Simulation summary

KCrF3 (space group C2/m) by r2SCAN+U -> formation energy -2.87 eV/atom
Au₇Ba₄F₃₂La (space group No. 1) by r2SCAN -> bulk modulus 25 GPa
ScSi₃(111) (space group No. 63) by r2SCAN -> surface energy 1.26 J/m2
Mg2Si5N8 (space group P21) by r2SCAN -> formation energy -1.20 eV/atom
LiCaAlF6 (space group P-31c) by r2SCAN, Reuss's bound at 300 K -> Reuss bulk modulus at 300 K by r2SCAN 69.7 GPa
Pt5Be3 (space group P4/mmm), (001) surface by r2SCAN -> surface energy 1.86 J/m2
ordered Ga₀.₅Al₁.₅O₃ (space group No. 2), interstitial potassium by r2SCAN, against HSE06's band edges -> defect's donor level, below the conduction-band bottom 1.12 eV, defect's deepest level, from the nearer band edge 1.12 eV
B₄Co₂Ti (space group No. 71) by r2SCAN -> magnetic moment 0.00 μB/atom
FeGaMnO₄ (space group No. 74) by r2SCAN -> bulk modulus 179 GPa
Ca₃O₄Zn (space group No. 123) by r2SCAN+rVV10 -> magnetic moment 0.00 μB/atom
TbMgGa3 (space group Cmcm) by r2SCAN (remark: 4f moments left out) -> magnetic moment 0.00 μB/atom
Ba₃Ga₃N₅ (space group No. 15) by r2SCAN -> bulk modulus 85 GPa
Cu₂Sm₂Tl (space group No. 65) by r2SCAN -> density 9.35 g/cm³, energy above competing phases -9 meV/atom, states at Fermi level 0.82 per eV per atom
AuGeSc(101̄2) (space group No. 186) by r2SCAN -> surface energy 1.26 J/m2
PbSnTe₂ (space group No. 123) by r2SCANh -> volume 33.5 Å³/atom
B₃Ir₃Ni (space group No. 148) by r2SCAN+rVV10 -> formation energy -0.20 eV/atom
Cu₂HgS₃SeSn (space group No. 8) by HSE06 -> computed band gap 0.62 eV
O₂ScSn(0001) (space group No. 166) by r2SCAN+rVV10 -> surface energy 0.64 J/m2
B₄Mo₂TaV (space group No. 8) by r2SCAN (remark: 56% if the elements aren't told apart) -> share of the equilibrium shape on its main form of face 29 %
Ag2CdZn3Ga2S8 (space group P1) by r2SCAN -> shear modulus 25 GPa, Young's modulus 68 GPa
fcc scandium by r2SCAN -> magnetic moment 0.92 μB/atom
In₃LaS₆ (space group No. 11) by derived from HSE06, and from the study of self-trapping (r2SCAN+rVV10, with the carrier's self-interaction removed), with any spin-orbit correction -> computed band gap, with any spin-orbit shift, less the depth of the self-trapped hole's level 1.30 eV
Cu₃O₆Pt (space group No. 65) by r2SCAN -> formation energy -0.51 eV/atom
Al₃C₆Zr₄ (space group No. 194), neutral carbon-site vacancy by r2SCAN -> change of the net moment by a vacancy 0.00 μB